First-principles data

Calculations on Sc4AgAu2Zn (R-3m, No. 166) with DFT-r2SCAN yield a G-modulus of 42.0 GPa, a modulus of elasticity of 111 GPa, a Poisson's coefficient ν of 0.32, a D_calc of 8.06 g/cc, a B of 102 GPa and a universal anisotropy index A^U of 0.82. Calculations on HfCoPdZn (F-43m, No. 216) with DFT-r2SCAN yield a size of the spin moment per cobalt atom with spin-orbit interaction included of 1.51 μ_B. Calculations on Ca2CuO2Br (R-3m, No. 166) with r²SCAN shifted to the HSE06 gap yield a direct absorption onset at α = 1 μm⁻¹ of 4.30 eV, a computed blueshift of the absorption onset from the bandgap of 0.11 eV, a direct absorption onset at α = 10 μm⁻¹ of 4.39 eV, a direct absorption coefficient at 589 nm of 0.00 per μm and an ideal solar cell efficiency for a 0.5 μm thick absorber with direct absorption only of 0.0 %. Calculations on Sr2RuTaO6 (Fm-3m, No. 225) with DFT-r2SCAN yield a Curie temperature (Tc) of 348 K, a mean-field transition temperature T_MF of 453 K, a Weiss temperature θ_W of 453 K and a magnon bandwidth W of 327 meV. With DFT-r2SCAN, we obtain for LaScCu3 (Cmcm) a bulk modulus of 76 GPa. With DFT-r2SCAN, we obtain for CoPaUS4 (P-1, No. 2) an electron effective mass m* of 7.70 m_e. With DFT-r2SCAN, we obtain for Ni6Cu5Ga (Immm) a principal component of the electric field gradient at the gallium site of -2.56 ×10²¹ V/m², an EFG asymmetry (Ga) of 0.05, an absolute value of eQV_zz/h at the gallium nucleus of 10.6 MHz and a highest-frequency Ga NQR line of 5.29 MHz. With DFT-r2SCAN, we obtain for HfPd9Sb2 (P4/mmm, No. 123) a principal component of the electric field gradient at the hafnium site of 2.66 ×10²¹ V/m², an EFG asymmetry (Hf) of 0.00, an absolute value of eQV_zz/h at the hafnium nucleus of 217 MHz, a highest-frequency Hf NQR line of 46.5 MHz, a principal component of the electric field gradient at the antimony site of 3.35 ×10²¹ V/m² and an EFG asymmetry (Sb) of 0.00.